Computed values

r2SCAN+U gives Sr₂MnO₆H₆ [P2₁/c] an elastic constant (C44) of 36.6 GPa, an elastic constant (C55) of 30.3 GPa, an elastic constant (C66) of 31.9 GPa, an elastic constant (C15) of -3.7 GPa, an elastic constant (C25) of -4.2 GPa and an elastic constant (C35) of -3.2 GPa. r2SCAN meta-GGA predicts that NbTiP₂ [P3̄m1] has a unscreened plasma energy of free electrons of 2.95 eV, a least unscreened plasma energy over polarisations of 2.34 eV, a lowest plasmon of 20.09 eV, a sunlight absorbed by an opaque piece of 45 %, a daylight through a 10 nm film of 25 % and a width of hyperbolic range of 0.00 eV.